TiV4Cr [C2/m], neutral v_Ti center, 24-atom cell, from the pure elements; r²SCAN; formation energy 2.80 eV
Ca3Pd2 [P4/mbm], neutral V_Ca center (4-fold site), 30-atom cell, Pd-rich; r²SCAN+D3(BJ)-ATM; formation energy 0.58 eV
ZrTi3V2Si6 [Pm], neutral Zr_V center (next to 8 Si, 2 Ti and 2 V), 24-atom cell, from the pure elements; rMS-RPBEl (remark: doubtful: it includes the strain energy of another functional's geometry); formation energy 0.41 eV
Mg2Zn3S4Se [Cm], neutral V_Zn center (next to 4 S), 30-atom cell, from the pure elements; WC (remark: doubtful: it includes the strain energy of another functional's geometry); formation energy 4.42 eV